Calculated properties

r²SCAN-L predicts that O substituting for C (site 2 of 4) in NbTi5C6 in P2/m (1 in 24) has a DOS near EF (about ±0.4 eV) of 0.240 states/eV per atom.
r²SCAN+rVV10 gives a neutral Cr-on-Ti antisite (site 3 of 4) in WTi8CrC10 in C2/m (40-atom cell) a DOS near EF (about ±0.4 eV) of 0.249 states/eV per atom, a spin polarization ratio near the Fermi energy of 19.09 %, a total magnetization of the cell of 6.478 μB and a maximum site-projected spin moment of 2.124 μB.
r²SCAN+rVV10 predicts that cadmium replacing aluminum in hexagonal AlPd₂Y in P6₃/mmc (1 in every 8 substituted) has a DOS near EF (about ±0.4 eV) of 0.513 states/eV per atom.
HSE predicts that trigonal Ga₂Mn₂Ge in P3̄m1 has a DOS near EF (about ±0.4 eV) of 0.493 states/eV per atom, a spin polarization ratio near the Fermi energy of -38.55 % and a maximum site-projected spin moment of 3.621 μB.
GGA-PBEsol gives Zn2InSiAs4 in Fmm2 a DOS near EF (about ±0.4 eV) of 0.381 states/eV per atom.
r²SCAN gives tetragonal BiAu₇Ba₂ in P4̄m2 a DOS near EF (about ±0.4 eV) of 0.311 states/eV per atom.
GGA-PBEsol gives Bi substituting for Sn in Ag2CuSnS4 in I-4 (1 in 4) a DOS near EF (about ±0.4 eV) of 0.521 states/eV per atom.
rev-vdW-DF2 predicts that tetragonal Fe₃MnSe₄ in P4̄2m has a DOS near EF (about ±0.4 eV) of 1.009 states/eV per atom, a spin polarization ratio near the Fermi energy of -27.79 % and a maximum site-projected spin moment of 2.171 μB.